Calculated properties

According to r²SCAN, Ra2AuScO4(110) surface in P4/mmm, No. 123 (remark: may be polar) has a γ_surf of 1.73 J m-2.
According to r²SCAN, Ge15TcTe8Se8 in P1, No. 1 has a compression modulus of 31 GPa.
According to r²SCAN, PbY3N2 in P63/mmc has a density ρ of 7.33 g/cm³, an energy relative to the most stable decomposition products of 26 meV per atom, a cohesive energy of 5.64 eV atom⁻¹ and an electronic DOS g(E_F) of 0.20 per eV per atom.
According to band alignment in G0W0 (on r2SCAN's bands), ordered GaTe0.5S0.5(0001) surface in P3m1, No. 156 (remark: from the mean of two unlike faces) has a G0W0 ionization potential of 5.72 eV and an EA (G0W0, most stable surface) of 3.98 eV.
According to r²SCAN, Ni3Sn-type GdAl3(20-21) surface has a γ_surf of 1.31 J m-2.
At the r²SCAN level, KCu3Sb2 in C2/m shows a volume per atom of 21.9 Å3/atom.
According to HSE06, Ra5Ga6O14 in Cmc21, No. 36 has a net magnetic moment μ of 0.00 μB per atom.
At the r²SCAN level, Rb2LiAsO4(010) surface in Cmc21, No. 36 shows a VBM depth below vacuum of 4.42 eV.